Relaxed structures from a DFT study of O in place of N at the 180° domain wall on (11-20) in wurtzite GaN

They can include metastable forms and reference structures, such as a clean host or a free molecule. Learned potentials proposed many of the starting structures, and made any amorphous part.

The defect with the wall at one place (Ga120N119O, charge +1), relaxed in r2SCAN+rVV10:
240
Lattice="10.3488 0 0 0 11.0052 0 0.0009 2.7505 23.9383" pbc="T T T"
N 2.856 3.033 0.846
N 8.03 3.033 0.847
N 0.269 4.854 0.846
N 5.443 4.854 0.846
N 2.856 8.536 0.846
N 8.03 8.535 0.846
Ga 2.245 10.34 0.85
Ga 7.419 10.34 0.85
N 0.269 10.357 0.845
N 5.443 10.357 0.846
Ga 4.832 3.05 0.85
Ga 10.007 3.05 0.851
Ga 2.245 4.837 0.85
Ga 7.419 4.837 0.851
Ga 4.832 8.552 0.85
Ga 10.006 8.552 0.851
N 2.868 0.28 2.413
Ga 4.81 0.279 2.404
N 8.043 0.28 2.414
Ga 9.985 0.278 2.404
N 0.281 2.104 2.415
Ga 2.223 2.105 2.405
N 5.456 2.104 2.414
Ga 7.397 2.105 2.406
N 2.868 5.782 2.414
Ga 4.81 5.782 2.405
N 8.043 5.782 2.415
Ga 9.985 5.781 2.405
N 0.281 7.607 2.414
Ga 2.223 7.608 2.405
N 5.455 7.607 2.414
Ga 7.397 7.608 2.405
N 2.864 3.026 4
Ga 4.813 3.028 3.997
N 8.039 3.025 4.002
Ga 9.987 3.028 3.997
N 0.277 4.861 4.001
Ga 2.226 4.859 3.998
N 5.451 4.861 3.999
Ga 7.4 4.859 3.997
N 2.864 8.528 3.999
Ga 4.812 8.53 3.997
N 8.039 8.528 4
Ga 9.987 8.53 3.997
N 0.277 10.363 3.999
Ga 2.226 10.361 3.996
N 5.451 10.364 3.999
Ga 7.399 10.361 3.996
N 0.279 2.107 5.591
Ga 2.229 2.11 5.582
N 5.452 2.109 5.59
Ga 7.401 2.108 5.583
N 2.865 5.778 5.589
Ga 4.814 5.778 5.582
N 8.04 5.777 5.59
Ga 9.989 5.778 5.583
N 0.278 7.611 5.59
Ga 2.228 7.613 5.583
N 5.452 7.612 5.588
Ga 7.401 7.611 5.582
N 2.865 11.281 5.588
Ga 4.814 11.28 5.582
N 8.04 11.28 5.588
Ga 9.988 11.278 5.581
N 2.864 3.027 7.179
Ga 4.813 3.03 7.167
N 8.041 3.026 7.184
Ga 9.989 3.03 7.161
N 0.278 4.861 7.183
Ga 2.228 4.862 7.17
N 5.452 4.862 7.178
Ga 7.399 4.86 7.168
N 2.864 8.529 7.178
Ga 4.812 8.53 7.168
N 8.039 8.526 7.178
Ga 9.987 8.529 7.168
N 0.278 10.364 7.179
Ga 2.228 10.361 7.166
N 5.45 10.364 7.178
Ga 7.397 10.357 7.163
N 0.283 2.099 8.774
Ga 2.232 2.108 8.762
N 5.458 2.106 8.765
Ga 7.393 2.098 8.753
N 2.868 5.784 8.765
Ga 4.811 5.782 8.762
N 8.047 5.778 8.765
Ga 9.988 5.789 8.76
N 0.283 7.611 8.767
Ga 2.227 7.612 8.764
N 5.455 7.607 8.763
Ga 7.396 7.607 8.762
N 2.869 11.289 8.761
Ga 4.813 11.283 8.762
N 8.041 11.285 8.759
Ga 9.979 11.279 8.753
N 2.853 3.034 10.333
N 8.047 3.027 10.345
Ga 4.829 3.054 10.315
Ga 9.979 3.086 10.258
Ga 2.255 4.843 10.324
N 0.271 4.85 10.341
N 5.448 4.852 10.329
Ga 7.417 4.852 10.323
N 2.853 8.544 10.332
N 8.03 8.534 10.329
Ga 4.832 8.55 10.32
Ga 10.002 8.551 10.321
Ga 2.248 10.346 10.314
Ga 7.418 10.333 10.31
N 0.259 10.37 10.332
N 5.445 10.357 10.331
Ga 2.939 2.09 12.022
N 4.915 2.103 12.017
Ga 7.989 2.098 12.011
O 10.073 2.101 12.028
Ga 0.34 5.814 12.028
N 2.311 5.79 12.019
Ga 5.506 5.803 12.026
N 7.485 5.787 12.021
Ga 2.922 7.597 12.026
N 4.896 7.606 12.019
Ga 8.092 7.594 12.027
N 10.07 7.612 12.023
Ga 0.343 11.245 12.034
N 2.291 11.304 12.022
Ga 5.508 11.294 12.022
N 7.511 11.287 12.011
N 2.292 3.029 13.576
Ga 5.525 3.034 13.591
N 7.486 3.032 13.584
Ga 0.377 3.065 13.647
Ga 2.946 4.867 13.581
N 4.886 4.855 13.587
Ga 8.112 4.869 13.585
N 10.056 4.85 13.576
Ga 0.356 8.531 13.588
N 2.296 8.541 13.586
Ga 5.527 8.53 13.584
N 7.47 8.537 13.587
Ga 2.945 10.363 13.588
N 4.886 10.362 13.583
Ga 8.108 10.358 13.594
N 10.052 10.372 13.593
Ga 2.945 2.106 15.183
N 4.891 2.112 15.17
Ga 8.109 2.103 15.186
N 10.06 2.105 15.161
Ga 0.354 5.786 15.184
N 2.3 5.777 15.168
Ga 5.526 5.782 15.182
N 7.476 5.777 15.171
Ga 2.941 7.614 15.179
N 4.888 7.614 15.171
Ga 8.111 7.613 15.181
N 10.061 7.615 15.169
Ga 0.361 11.277 15.192
N 2.304 11.281 15.172
Ga 5.525 11.281 15.181
N 7.474 11.28 15.173
Ga 0.353 3.029 16.773
N 2.3 3.027 16.756
Ga 5.526 3.029 16.769
N 7.476 3.027 16.758
Ga 2.94 4.863 16.766
N 4.888 4.861 16.76
Ga 8.112 4.863 16.767
N 10.062 4.86 16.756
Ga 0.352 8.528 16.769
N 2.3 8.529 16.76
Ga 5.525 8.528 16.767
N 7.475 8.529 16.761
Ga 2.941 10.361 16.77
N 4.888 10.363 16.76
Ga 8.111 10.362 16.77
N 10.061 10.363 16.761
N 4.888 2.109 18.349
N 10.062 2.108 18.346
N 2.3 5.777 18.348
N 7.475 5.777 18.349
N 4.888 7.612 18.349
N 10.062 7.611 18.349
N 2.301 11.28 18.349
Ga 2.939 2.109 18.355
Ga 8.112 2.109 18.357
Ga 0.352 5.778 18.356
Ga 5.526 5.778 18.357
Ga 2.939 7.612 18.356
Ga 8.113 7.612 18.357
Ga 0.353 11.278 18.358
Ga 5.526 11.28 18.356
N 7.475 11.281 18.35
Ga 0.353 3.028 19.941
N 2.301 3.025 19.937
Ga 5.527 3.028 19.941
N 7.476 3.025 19.938
Ga 2.941 4.859 19.94
N 4.889 4.861 19.938
Ga 8.114 4.859 19.941
N 10.063 4.86 19.937
Ga 0.353 8.53 19.941
N 2.301 8.528 19.938
Ga 5.527 8.53 19.941
N 7.476 8.528 19.939
Ga 2.941 10.361 19.941
N 4.889 10.364 19.938
Ga 8.114 10.361 19.942
N 10.063 10.363 19.939
Ga 0.356 5.781 21.533
N 2.298 5.782 21.523
Ga 5.53 5.781 21.533
N 7.472 5.782 21.524
Ga 2.943 7.607 21.533
N 4.885 7.607 21.524
Ga 8.117 7.607 21.534
N 10.059 7.606 21.524
Ga 0.356 11.283 21.534
N 2.298 11.284 21.524
Ga 5.53 11.284 21.533
N 7.472 11.284 21.524
Ga 2.943 13.11 21.532
N 4.885 13.109 21.524
Ga 8.117 13.11 21.533
N 10.059 13.109 21.523
Ga 0.334 3.049 23.087
N 2.31 3.032 23.091
Ga 5.508 3.049 23.087
N 7.484 3.032 23.092
Ga 2.921 4.837 23.087
Ga 8.095 4.837 23.088
N 4.897 4.853 23.092
N 10.072 4.853 23.092
N 2.31 8.535 23.092
N 7.485 8.535 23.093
Ga 0.334 8.551 23.088
Ga 5.508 8.552 23.088
Ga 2.921 10.339 23.088
Ga 8.095 10.339 23.088
N 4.897 10.356 23.092
N 10.072 10.356 23.092

The defect with the wall at one place (Ga120N119O, charge +1), relaxed in r2SCAN+rVV10:
240
Lattice="10.3488 0 0 0 11.0052 0 0.0009 2.7505 23.9383" pbc="T T T"
N 2.86 3.033 0.85
N 5.448 4.854 0.85
N 2.86 8.536 0.85
N 0.273 10.357 0.849
N 5.448 10.357 0.85
Ga 4.837 3.05 0.854
N 8.035 3.033 0.85
Ga 10.011 3.05 0.855
Ga 2.249 4.837 0.854
Ga 7.424 4.837 0.855
N 0.273 4.854 0.85
N 8.035 8.536 0.85
Ga 4.837 8.552 0.854
Ga 10.011 8.552 0.854
Ga 2.25 10.34 0.853
Ga 7.424 10.34 0.854
N 2.873 0.28 2.417
Ga 4.815 0.279 2.409
N 8.047 0.28 2.418
Ga 9.989 0.279 2.408
N 0.286 2.104 2.419
Ga 2.228 2.105 2.409
N 5.46 2.105 2.418
Ga 7.402 2.105 2.409
N 2.873 5.782 2.418
Ga 4.815 5.782 2.409
N 8.047 5.782 2.419
Ga 9.989 5.781 2.409
N 0.286 7.607 2.418
Ga 2.228 7.608 2.409
N 5.46 7.607 2.418
Ga 7.402 7.608 2.409
N 2.869 3.026 4.004
Ga 4.818 3.029 4.001
N 8.044 3.026 4.005
Ga 9.991 3.028 4.001
N 0.282 4.861 4.005
Ga 2.23 4.859 4.001
N 5.456 4.861 4.003
Ga 7.404 4.859 4.002
N 2.869 8.528 4.003
Ga 4.817 8.531 4.001
N 8.043 8.528 4.004
Ga 9.991 8.53 4.001
N 0.282 10.363 4.003
Ga 2.23 10.361 4
N 5.456 10.364 4.003
Ga 7.404 10.361 4.001
N 0.283 2.108 5.596
Ga 2.233 2.109 5.585
N 5.457 2.11 5.593
Ga 7.406 2.109 5.587
N 2.87 5.778 5.593
Ga 4.819 5.779 5.585
N 8.044 5.778 5.594
Ga 9.993 5.778 5.586
N 0.283 7.611 5.593
Ga 2.232 7.612 5.585
N 5.457 7.612 5.592
Ga 7.406 7.612 5.586
N 2.87 11.281 5.592
Ga 4.819 11.28 5.585
N 8.044 11.281 5.593
Ga 9.992 11.279 5.583
N 2.868 3.027 7.184
Ga 4.819 3.029 7.173
N 8.045 3.027 7.186
Ga 9.992 3.029 7.168
N 0.282 4.86 7.186
Ga 2.232 4.863 7.175
N 5.457 4.862 7.182
Ga 7.405 4.863 7.176
N 2.87 8.529 7.181
Ga 4.82 8.528 7.175
N 8.045 8.529 7.182
Ga 9.993 8.528 7.173
N 0.283 10.363 7.181
Ga 2.233 10.362 7.172
N 5.456 10.364 7.182
Ga 7.404 10.362 7.172
N 0.284 2.105 8.781
Ga 2.235 2.103 8.755
N 5.454 2.112 8.772
Ga 7.399 2.106 8.759
N 2.868 5.777 8.77
Ga 4.819 5.782 8.76
N 8.044 5.777 8.774
Ga 9.99 5.786 8.758
N 0.284 7.615 8.772
Ga 2.234 7.613 8.761
N 5.456 7.614 8.771
Ga 7.404 7.614 8.763
N 2.871 11.281 8.769
Ga 4.82 11.281 8.76
N 8.04 11.282 8.77
Ga 9.984 11.278 8.75
Ga 9.967 3.065 10.294
N 0.292 10.372 10.348
Ga 2.236 10.358 10.348
N 2.858 3.033 10.357
Ga 4.819 3.034 10.351
N 8.053 3.028 10.367
N 0.288 4.85 10.366
Ga 2.233 4.87 10.357
N 5.459 4.855 10.355
Ga 7.399 4.866 10.361
N 2.874 8.537 10.355
Ga 4.818 8.53 10.358
N 8.049 8.541 10.356
Ga 9.988 8.531 10.354
N 5.458 10.362 10.359
Ga 7.4 10.363 10.354
O 0.272 2.1 11.914
Ga 2.355 2.098 11.931
N 5.428 2.103 11.925
Ga 7.405 2.089 11.92
N 2.86 5.787 11.921
Ga 4.839 5.804 11.916
N 8.034 5.79 11.923
Ga 10.004 5.814 11.914
N 0.274 7.612 11.919
Ga 2.252 7.594 11.915
N 5.448 7.606 11.923
Ga 7.423 7.596 11.916
Ga 10.002 11.245 11.907
N 2.834 11.287 11.93
Ga 4.836 11.294 11.92
N 8.053 11.304 11.92
N 2.299 3.027 13.597
N 7.491 3.034 13.609
Ga 5.516 3.054 13.627
Ga 8.09 4.843 13.618
Ga 2.928 4.852 13.618
N 4.896 4.852 13.613
N 10.075 4.85 13.601
N 2.315 8.534 13.613
N 7.491 8.544 13.61
Ga 0.343 8.551 13.621
Ga 5.513 8.55 13.621
Ga 2.927 10.333 13.632
Ga 8.097 10.345 13.628
N 4.899 10.357 13.611
N 10.085 10.369 13.61
Ga 0.365 3.085 13.684
Ga 2.952 2.097 15.188
N 4.887 2.106 15.177
Ga 8.113 2.108 15.179
N 10.062 2.099 15.168
Ga 0.357 5.789 15.182
N 2.298 5.778 15.177
Ga 5.533 5.782 15.18
N 7.477 5.784 15.177
Ga 2.949 7.607 15.18
N 4.89 7.607 15.179
Ga 8.118 7.612 15.177
N 10.061 7.61 15.175
Ga 0.366 11.279 15.188
N 2.304 11.284 15.183
Ga 5.532 11.283 15.18
N 7.476 11.289 15.18
Ga 0.356 3.03 16.781
N 2.304 3.025 16.758
Ga 5.532 3.03 16.775
N 7.481 3.026 16.763
Ga 2.946 4.86 16.774
N 4.893 4.862 16.764
Ga 8.117 4.861 16.772
N 10.066 4.861 16.759
Ga 0.358 8.529 16.774
N 2.306 8.526 16.764
Ga 5.533 8.529 16.774
N 7.481 8.528 16.764
Ga 2.948 10.357 16.778
N 4.894 10.364 16.764
Ga 8.117 10.361 16.775
N 10.067 10.363 16.763
N 4.892 2.109 18.352
Ga 8.116 2.109 18.36
Ga 0.356 5.777 18.359
N 2.305 5.777 18.352
Ga 5.53 5.778 18.36
N 7.48 5.778 18.353
Ga 2.944 7.611 18.36
N 4.893 7.611 18.354
Ga 8.117 7.612 18.359
N 10.067 7.611 18.352
Ga 0.357 11.277 18.361
N 2.305 11.28 18.354
Ga 5.531 11.279 18.36
N 7.48 11.281 18.354
Ga 2.944 13.113 18.359
N 10.066 13.112 18.35
Ga 0.358 3.027 19.945
N 2.306 3.025 19.94
Ga 5.532 3.028 19.945
N 7.481 3.025 19.942
Ga 2.945 4.858 19.945
N 4.893 4.861 19.943
Ga 8.119 4.859 19.945
N 10.068 4.86 19.941
Ga 0.358 8.529 19.945
N 2.306 8.527 19.942
Ga 5.532 8.53 19.945
N 7.481 8.528 19.943
Ga 2.946 10.36 19.946
N 4.894 10.363 19.943
Ga 8.119 10.361 19.946
N 10.068 10.363 19.942
Ga 0.36 5.781 21.537
N 2.302 5.781 21.528
Ga 5.535 5.781 21.537
N 7.477 5.782 21.528
Ga 2.948 7.607 21.537
N 4.89 7.606 21.528
Ga 8.122 7.607 21.537
N 10.064 7.606 21.528
Ga 0.36 11.283 21.537
N 2.302 11.284 21.528
Ga 5.535 11.283 21.537
N 7.477 11.284 21.528
Ga 2.948 13.11 21.536
N 4.889 13.109 21.528
Ga 8.122 13.11 21.537
N 10.064 13.109 21.527
Ga 0.339 3.049 23.091
N 2.314 3.032 23.095
Ga 5.513 3.049 23.092
N 7.489 3.032 23.096
Ga 2.926 4.836 23.091
Ga 8.1 4.837 23.092
N 4.902 4.853 23.096
N 10.076 4.853 23.096
N 2.315 8.535 23.096
N 7.489 8.535 23.097
Ga 0.339 8.551 23.092
Ga 5.513 8.552 23.092
Ga 2.926 10.339 23.092
Ga 8.1 10.339 23.092
N 4.902 10.356 23.096
N 10.076 10.356 23.096

The defect with the wall at one place (Ga120N119O, charge +1), relaxed in r2SCAN+rVV10:
240
Lattice="10.3488 0 0 0 11.0052 0 0.0009 2.7505 23.9383" pbc="T T T"
N 2.86 3.033 0.85
N 8.035 3.033 0.85
N 0.273 4.854 0.85
N 5.448 4.854 0.85
N 2.861 8.535 0.85
N 8.035 8.535 0.85
N 0.273 10.357 0.849
N 5.448 10.357 0.849
Ga 10.011 3.05 0.854
Ga 4.837 3.05 0.854
Ga 2.249 4.837 0.854
Ga 7.424 4.837 0.854
Ga 4.837 8.553 0.854
Ga 10.011 8.552 0.854
Ga 2.249 10.339 0.854
Ga 7.424 10.34 0.854
N 2.872 0.28 2.417
Ga 4.814 0.279 2.408
N 8.046 0.28 2.418
Ga 9.988 0.279 2.408
N 0.285 2.104 2.419
Ga 2.227 2.105 2.408
N 5.459 2.105 2.418
Ga 7.401 2.105 2.409
N 2.872 5.782 2.418
Ga 4.814 5.782 2.408
N 8.046 5.782 2.418
Ga 9.988 5.782 2.409
N 0.285 7.607 2.418
Ga 2.227 7.608 2.408
N 5.459 7.608 2.418
Ga 7.401 7.608 2.408
N 2.867 3.026 4.003
Ga 4.816 3.029 4
N 8.042 3.026 4.004
Ga 9.989 3.029 4
N 0.28 4.861 4.004
Ga 2.228 4.859 4.001
N 5.454 4.862 4.003
Ga 7.402 4.859 4.001
N 2.867 8.529 4.003
Ga 4.815 8.531 4
N 8.041 8.528 4.003
Ga 9.989 8.53 4
N 0.28 10.364 4.003
Ga 2.228 10.361 3.999
N 5.454 10.364 4.003
Ga 7.402 10.361 4
N 0.28 2.108 5.595
Ga 2.23 2.109 5.584
N 5.454 2.11 5.593
Ga 7.402 2.11 5.585
N 2.867 5.778 5.592
Ga 4.816 5.779 5.585
N 8.042 5.778 5.593
Ga 9.99 5.779 5.585
N 0.28 7.612 5.593
Ga 2.229 7.612 5.585
N 5.454 7.612 5.592
Ga 7.403 7.612 5.585
N 2.867 11.281 5.591
Ga 4.816 11.281 5.584
N 8.041 11.281 5.592
Ga 9.989 11.279 5.583
N 2.864 3.028 7.182
Ga 4.815 3.03 7.171
N 8.04 3.027 7.185
Ga 9.987 3.03 7.166
N 0.278 4.861 7.185
Ga 2.228 4.863 7.173
N 5.453 4.862 7.181
Ga 7.401 4.863 7.174
N 2.866 8.53 7.18
Ga 4.816 8.529 7.173
N 8.041 8.53 7.181
Ga 9.989 8.53 7.172
N 0.279 10.365 7.182
Ga 2.229 10.362 7.17
N 5.452 10.364 7.181
Ga 7.4 10.362 7.17
N 0.279 2.105 8.78
Ga 2.232 2.106 8.755
N 5.448 2.112 8.771
Ga 7.394 2.107 8.758
N 2.864 5.779 8.769
Ga 4.815 5.781 8.761
N 8.041 5.779 8.772
Ga 9.988 5.787 8.758
N 0.28 7.616 8.772
Ga 2.231 7.615 8.762
N 5.453 7.613 8.77
Ga 7.401 7.616 8.764
N 2.864 11.282 8.768
Ga 4.814 11.279 8.761
N 8.036 11.283 8.769
Ga 9.98 11.277 8.755
Ga 4.814 3.032 10.348
Ga 9.959 3.072 10.282
Ga 9.986 8.529 10.349
Ga 2.231 10.359 10.343
Ga 7.393 10.363 10.345
N 2.847 3.027 10.359
N 8.042 3.024 10.365
N 0.279 4.86 10.367
Ga 2.231 4.872 10.352
N 5.449 4.861 10.357
Ga 7.394 4.87 10.353
N 2.864 8.531 10.357
Ga 4.814 8.529 10.352
N 8.04 8.535 10.358
N 0.279 10.381 10.357
N 5.448 10.367 10.359
O 0.281 2.109 11.943
Ga 2.306 2.108 11.948
N 5.446 2.107 11.944
Ga 7.387 2.11 11.949
N 2.873 5.786 11.94
Ga 4.816 5.785 11.948
N 8.042 5.785 11.942
Ga 9.98 5.796 11.947
N 0.284 7.615 11.941
Ga 2.228 7.614 11.948
N 5.458 7.609 11.942
Ga 7.399 7.615 11.948
Ga 9.961 11.214 11.946
N 2.854 11.287 11.942
Ga 4.814 11.279 11.948
N 8.048 11.298 11.942
N 2.833 3.029 13.516
N 8.049 3.032 13.5
Ga 4.834 3.05 13.515
Ga 7.417 4.844 13.504
N 0.285 4.858 13.493
Ga 2.262 4.851 13.507
N 5.442 4.851 13.511
N 2.859 8.536 13.51
Ga 4.838 8.55 13.507
N 8.038 8.541 13.507
Ga 10.012 8.552 13.509
Ga 2.257 10.337 13.517
Ga 7.417 10.339 13.512
N 0.277 10.373 13.508
N 5.443 10.36 13.508
Ga 9.994 3.095 13.564
Ga 2.927 2.08 15.224
N 4.899 2.104 15.2
Ga 8.095 2.079 15.215
N 10.083 2.1 15.194
Ga 0.349 5.807 15.215
N 2.32 5.784 15.199
Ga 5.516 5.803 15.214
N 7.493 5.783 15.196
Ga 2.932 7.591 15.214
N 4.906 7.606 15.2
Ga 8.102 7.59 15.21
N 10.082 7.608 15.197
Ga 0.346 11.3 15.222
N 2.317 11.283 15.204
Ga 5.51 11.302 15.214
N 7.488 11.285 15.2
Ga 0.367 3.033 16.775
N 2.305 3.031 16.77
Ga 5.537 3.031 16.77
N 7.481 3.03 16.764
Ga 2.953 4.857 16.77
N 4.893 4.856 16.768
Ga 8.124 4.858 16.766
N 10.067 4.856 16.762
Ga 0.364 8.532 16.77
N 2.305 8.532 16.769
Ga 5.538 8.531 16.768
N 7.481 8.532 16.766
Ga 2.952 10.355 16.774
N 4.893 10.358 16.769
Ga 8.122 10.357 16.769
N 10.065 10.358 16.768
N 10.07 2.109 18.35
N 4.898 2.109 18.352
Ga 0.361 5.779 18.362
N 2.309 5.776 18.353
Ga 5.536 5.779 18.363
N 7.485 5.776 18.351
Ga 2.949 7.609 18.364
N 4.897 7.612 18.353
Ga 8.122 7.61 18.362
N 10.071 7.612 18.352
Ga 0.361 11.28 18.364
N 2.309 11.279 18.354
Ga 5.536 11.281 18.363
N 7.484 11.279 18.353
Ga 2.95 13.112 18.366
Ga 8.121 13.112 18.362
Ga 0.361 3.027 19.944
N 2.309 3.025 19.943
Ga 5.535 3.027 19.945
N 7.484 3.025 19.941
Ga 2.948 4.858 19.945
N 4.897 4.861 19.943
Ga 8.122 4.859 19.944
N 10.071 4.86 19.941
Ga 0.361 8.529 19.945
N 2.309 8.527 19.943
Ga 5.535 8.53 19.945
N 7.484 8.527 19.942
Ga 2.948 10.36 19.946
N 4.896 10.363 19.943
Ga 8.122 10.36 19.945
N 10.071 10.363 19.943
Ga 0.363 5.781 21.537
N 2.304 5.781 21.528
Ga 5.537 5.781 21.538
N 7.479 5.781 21.527
Ga 2.95 7.607 21.538
N 4.892 7.607 21.528
Ga 8.124 7.607 21.537
N 10.066 7.606 21.528
Ga 0.363 11.283 21.538
N 2.304 11.284 21.529
Ga 5.537 11.283 21.538
N 7.479 11.284 21.528
Ga 2.95 13.11 21.538
N 4.892 13.109 21.528
Ga 8.124 13.11 21.537
N 10.066 13.109 21.527
Ga 0.34 3.049 23.091
N 2.316 3.032 23.096
Ga 5.514 3.049 23.091
N 7.491 3.032 23.096
Ga 2.927 4.836 23.091
Ga 8.101 4.836 23.091
N 4.903 4.854 23.096
N 10.078 4.853 23.096
N 2.316 8.534 23.097
N 7.491 8.534 23.096
Ga 0.34 8.551 23.092
Ga 5.514 8.552 23.092
Ga 2.927 10.338 23.092
Ga 8.101 10.339 23.092
N 4.903 10.356 23.096
N 10.078 10.356 23.096

The defect with the wall at one place (Ga120N119O, charge +1), relaxed in r2SCAN+rVV10:
240
Lattice="10.3488 0 0 0 11.0052 0 0.0009 2.7505 23.9383" pbc="T T T"
N 2.861 3.032 0.85
N 8.036 3.032 0.85
N 0.274 4.854 0.85
N 5.448 4.855 0.85
N 2.861 8.535 0.849
N 8.036 8.535 0.85
N 0.274 10.357 0.849
N 5.449 10.357 0.849
Ga 4.837 3.051 0.854
Ga 10.012 3.05 0.854
Ga 2.25 4.837 0.854
Ga 7.425 4.837 0.854
Ga 4.837 8.553 0.854
Ga 10.012 8.553 0.854
Ga 2.25 10.339 0.853
Ga 7.425 10.339 0.854
N 2.872 0.28 2.417
Ga 4.814 0.28 2.408
N 8.046 0.28 2.418
Ga 9.988 0.279 2.408
N 0.284 2.105 2.419
Ga 2.227 2.105 2.408
N 5.459 2.105 2.418
Ga 7.401 2.105 2.408
N 2.872 5.782 2.418
Ga 4.814 5.782 2.408
N 8.046 5.782 2.418
Ga 9.988 5.782 2.409
N 0.285 7.607 2.418
Ga 2.227 7.608 2.408
N 5.459 7.608 2.418
Ga 7.401 7.608 2.408
N 2.866 3.026 4.003
Ga 4.815 3.029 4
N 8.041 3.026 4.004
Ga 9.989 3.029 4.001
N 0.279 4.861 4.005
Ga 2.228 4.859 4.001
N 5.453 4.862 4.003
Ga 7.402 4.859 4.001
N 2.866 8.528 4.003
Ga 4.815 8.531 4
N 8.041 8.528 4.003
Ga 9.989 8.53 4
N 0.279 10.364 4.003
Ga 2.228 10.361 3.999
N 5.453 10.365 4.003
Ga 7.401 10.361 4
N 0.279 2.108 5.596
Ga 2.229 2.109 5.584
N 5.452 2.11 5.593
Ga 7.401 2.109 5.585
N 2.865 5.778 5.592
Ga 4.815 5.779 5.585
N 8.04 5.778 5.593
Ga 9.989 5.779 5.585
N 0.279 7.612 5.593
Ga 2.228 7.612 5.585
N 5.453 7.612 5.592
Ga 7.402 7.612 5.585
N 2.865 11.281 5.591
Ga 4.815 11.281 5.584
N 8.04 11.281 5.592
Ga 9.988 11.279 5.584
N 2.862 3.028 7.182
Ga 4.813 3.029 7.171
N 8.039 3.027 7.185
Ga 9.986 3.029 7.167
N 0.276 4.86 7.186
Ga 2.227 4.863 7.173
N 5.451 4.862 7.181
Ga 7.399 4.863 7.175
N 2.864 8.53 7.18
Ga 4.814 8.529 7.173
N 8.039 8.529 7.182
Ga 9.987 8.529 7.172
N 0.277 10.364 7.183
Ga 2.227 10.362 7.17
N 5.45 10.364 7.181
Ga 7.398 10.362 7.171
N 0.277 2.105 8.781
Ga 2.229 2.106 8.755
N 5.446 2.112 8.771
Ga 7.392 2.107 8.758
N 2.862 5.779 8.77
Ga 4.813 5.781 8.761
N 8.038 5.778 8.772
Ga 9.985 5.786 8.759
N 0.278 7.615 8.772
Ga 2.228 7.615 8.762
N 5.45 7.613 8.769
Ga 7.398 7.615 8.763
N 2.862 11.281 8.767
Ga 4.812 11.28 8.761
N 8.033 11.282 8.769
Ga 9.977 11.277 8.755
Ga 4.813 3.03 10.35
Ga 9.96 3.066 10.29
Ga 2.229 10.361 10.345
Ga 7.392 10.364 10.348
N 2.845 3.028 10.358
N 8.041 3.024 10.366
N 0.277 4.857 10.368
Ga 2.229 4.874 10.355
N 5.446 4.86 10.357
Ga 7.392 4.871 10.356
N 2.862 8.533 10.357
Ga 4.812 8.527 10.354
N 8.037 8.535 10.358
Ga 9.984 8.526 10.352
N 0.277 10.379 10.357
N 5.446 10.366 10.359
O 0.275 2.112 11.944
Ga 2.306 2.11 11.944
N 5.44 2.112 11.945
Ga 7.385 2.11 11.943
N 2.862 5.781 11.945
Ga 4.812 5.783 11.943
N 8.034 5.78 11.945
Ga 9.977 5.791 11.943
N 0.276 7.619 11.945
Ga 2.226 7.616 11.943
N 5.449 7.615 11.945
Ga 7.396 7.617 11.943
Ga 9.96 11.21 11.943
N 2.846 11.282 11.945
Ga 4.813 11.277 11.943
N 8.042 11.291 11.945
N 2.854 3.032 13.528
Ga 4.813 3.034 13.544
N 8.047 3.028 13.523
N 0.284 4.854 13.519
Ga 2.23 4.87 13.539
N 5.453 4.856 13.53
Ga 7.393 4.867 13.538
N 2.869 8.536 13.529
Ga 4.813 8.531 13.539
N 8.045 8.539 13.528
Ga 9.984 8.53 13.541
N 0.284 10.373 13.528
Ga 2.23 10.357 13.549
N 5.454 10.361 13.527
Ga 7.393 10.359 13.546
Ga 9.959 3.072 13.61
N 0.281 2.097 15.085
Ga 2.26 2.081 15.106
N 5.442 2.106 15.097
Ga 7.415 2.082 15.101
N 2.859 5.783 15.098
Ga 4.838 5.804 15.1
N 8.038 5.784 15.093
Ga 10.011 5.811 15.1
N 0.278 7.611 15.093
Ga 2.256 7.591 15.099
N 5.448 7.607 15.097
Ga 7.424 7.59 15.096
N 2.861 11.285 15.1
Ga 4.838 11.302 15.1
N 8.032 11.287 15.098
Ga 10.004 11.301 15.104
N 2.32 3.031 16.787
N 7.493 3.032 16.785
Ga 0.348 3.054 16.805
Ga 5.516 3.053 16.803
Ga 2.931 4.838 16.802
Ga 8.103 4.838 16.799
N 4.906 4.856 16.789
N 10.082 4.855 16.782
N 2.32 8.534 16.789
N 7.494 8.533 16.788
Ga 0.345 8.553 16.802
Ga 5.518 8.552 16.801
Ga 2.933 10.337 16.805
Ga 8.102 10.337 16.804
N 4.908 10.357 16.789
N 10.081 10.358 16.787
Ga 0.366 5.782 18.356
N 2.307 5.781 18.357
Ga 5.54 5.782 18.357
N 7.482 5.781 18.355
Ga 2.953 7.607 18.358
N 4.895 7.607 18.357
Ga 8.127 7.608 18.356
N 10.069 7.607 18.355
Ga 0.366 11.283 18.357
N 2.308 11.284 18.357
Ga 5.54 11.284 18.358
N 7.482 11.285 18.357
Ga 2.954 13.109 18.359
N 4.895 13.11 18.357
Ga 8.126 13.111 18.355
N 10.07 13.109 18.351
Ga 0.365 3.029 19.946
N 2.312 3.024 19.941
Ga 5.54 3.03 19.948
N 7.487 3.024 19.94
Ga 2.952 4.857 19.948
N 4.9 4.862 19.942
Ga 8.126 4.857 19.946
N 10.074 4.861 19.94
Ga 0.365 8.531 19.947
N 2.312 8.526 19.942
Ga 5.539 8.532 19.948
N 7.487 8.527 19.942
Ga 2.953 10.359 19.948
N 4.9 10.364 19.942
Ga 8.127 10.359 19.948
N 10.074 10.364 19.941
Ga 0.365 5.781 21.536
N 2.307 5.781 21.528
Ga 5.539 5.781 21.537
N 7.482 5.781 21.527
Ga 2.952 7.607 21.537
N 4.894 7.607 21.528
Ga 8.126 7.607 21.537
N 10.069 7.606 21.527
Ga 0.365 11.283 21.537
N 2.307 11.284 21.528
Ga 5.539 11.284 21.537
N 7.482 11.284 21.528
Ga 2.952 13.11 21.537
N 4.894 13.109 21.528
Ga 8.126 13.11 21.536
N 10.069 13.109 21.526
Ga 0.342 3.049 23.091
N 2.318 3.032 23.096
Ga 5.516 3.05 23.092
N 7.493 3.032 23.096
Ga 2.929 4.836 23.092
Ga 8.103 4.836 23.091
N 4.905 4.854 23.096
N 10.079 4.854 23.096
N 2.318 8.534 23.096
N 7.493 8.534 23.096
Ga 0.342 8.552 23.092
Ga 5.516 8.552 23.092
Ga 2.929 10.338 23.092
Ga 8.103 10.338 23.092
N 4.905 10.356 23.096
N 10.079 10.356 23.096
